Computed values

Compound, Symmetry, Case, Method, ΔE_sub [eV]
Mg2GeO4, Fd-3m, "In substituting for Ge, 1 in 8", r²SCAN+D3(BJ)-ATM, 3.34
W2ReO9, Cmmm, "Ta substituting for W (TaW), 1 out of 4", PET-OMAD-S (machine-learned potential), -1.70